Computed values

With DFT-r2SCAN, we obtain for Mg6V4As2O21 (#12) a calculated density of 3.51 g cm⁻³, a decomposition energy ΔE_d (compound minus competing phases) of 10 meV/atom and an atomisation energy per atom of 5.39 eV per atom.
Calculations on Lu2IrPd (#26) with DFT-r2SCAN yield a calculated density of 13.30 g cm⁻³, a decomposition energy ΔE_d (compound minus competing phases) of 87 meV/atom, an atomisation energy per atom of 5.91 eV per atom and a N(E_F) of 0.44 per eV per atom.
Calculations on GeSbS2I (#11) with r2SCAN+rVV10 yield a calculated density of 4.72 g cm⁻³ and an atomisation energy per atom of 3.18 eV per atom.
Calculations on Li2MgCd (F-43m) with DFT-r2SCAN yield a calculated density of 3.25 g cm⁻³, a decomposition energy ΔE_d (compound minus competing phases) of -2 meV/atom, an atomisation energy per atom of 1.67 eV per atom and a N(E_F) of 0.35 per eV per atom.
With r2SCAN+rVV10, we obtain for Cs2AuP (#63) a calculated density of 6.08 g cm⁻³, a decomposition energy ΔE_d (compound minus competing phases) of -47 meV/atom and an atomisation energy per atom of 2.82 eV per atom.
Calculations on Re2Os5C (#187) with DFT-r2SCAN yield a calculated density of 21.16 g cm⁻³, an atomisation energy per atom of 7.92 eV per atom and a N(E_F) of 0.509 per eV per atom.
With DFT-r2SCAN, we obtain for Zr3In (#139) a calculated density of 7.16 g cm⁻³, a decomposition energy ΔE_d (compound minus competing phases) of 23 meV/atom, an atomisation energy per atom of 5.14 eV per atom and a N(E_F) of 0.85 per eV per atom.
With DFT-r2SCAN, we obtain for CaTiN2 (#122) a calculated density of 3.37 g cm⁻³, a decomposition energy ΔE_d (compound minus competing phases) of 80 meV/atom and an atomisation energy per atom of 5.65 eV per atom.